compound  space group  functional  remark  result
CrP2  C2/m  r2SCAN  metallic, and in good metals electrons carry most of the heat  electronic thermal conductivity κ$_{e}$ at room temperature estimated using the Wiedemann-Franz law 16 W/(m K); B/G 1.22; longitudinal sound velocity 8.62 km s⁻¹; transverse sound velocity 5.39 km s⁻¹; mean acoustic wave velocity 5.94 km s⁻¹; Debye temperature 761 K; amorphous limit of the lattice thermal conductivity 2.0 W/(m K)
PbOsBr$_{6}$  #15  r2SCAN+rVV10  -  effective mass of holes at 6° to the c-axis 3.0 m0; hole mass along the b-axis 8.0 m0; hole effective mass m$_{h}$* at 6° from the (100) normal 14 m0
K$_{3}$NaMg$_{2}$F$_{9}$  #164  r2SCAN  -  DOS at E$_{F}$ 0.69 per eV per atom
LaCr$_{2}$P$_{2}$  #139  r2SCAN  -  magnetic moment 0.00 μB per atom